Calculated properties

monoclinic ZrO2, Nb substitutional on Zr, charge -1, spin 1, about C1 symmetry, nucleus: Zr with 7 O at 2.05 to 2.29 Å, 3.43 Å from the atom with the most spin by hybrid DFT (HSE06) (remark: hardly checked against measurements for such a metal; the isotropic part lacks core polarization) => Zr-91 spin-dipolar hyperfine constant A_dip (A∥ = A_iso + 2A_dip) 0.18 MHz